First-principles data

ZnPbP2 (I-42d), +3% biaxial strain in the (001) plane, other dimensions held by r²SCAN+rVV10 → total energy per atom referenced to zero strain 18.30 meV atom⁻¹, average in-plane normal stress (+ tensile, − compressive) 3.870 GPa
MoTeS4 (P2/m), +3% equibiaxial strain in (100) by PBEsol+SOC → theoretical energy gap 0.00 eV
KInO2 (P63/mmc), -1% equibiaxial strain in (11-20) by N12 → atomic volume 14.2 Å³/atom
Pb3SeO4I2 (Amm2) by LDA (remark: doubtful: it includes the strain energy of another functional's geometry) → formation energy -1.22 eV per atom
Sr2Ca4TeSe5 (C2), shear strain of +2.25% between the [100] and [010] directions by evGW0@r²SCAN → theoretical smallest direct gap 4.320 eV
Zr6PdSb (Pm-3), in the Ti6PdSb lattice by r2SCAN → nearest-neighbor distance averaged over all atoms 2.569 Å, average distance from the Zr site to its 14 nearest neighbors 2.976 Å
InGa4P2As3 (R3m) by HSE06 → cell parameter a 4.018 Å, c-axis lattice parameter 49.28 Å, volumetric mass density 4.920 g cm⁻³, nearest-neighbor distance averaged over all atoms 2.423 Å, smallest first-neighbour distance of phosphorus 2.360 Å, distance from phosphorus to the furthest atom in its first coordination sphere 2.503 Å
RhCo4 (R-3m) by HSE06 → N(E) within ~0.2 eV of EF 0.393 states/eV per atom, spin polarization P close to the Fermi level -39.00 %, highest spin magnetic moment among all atomic sites 2.174 μB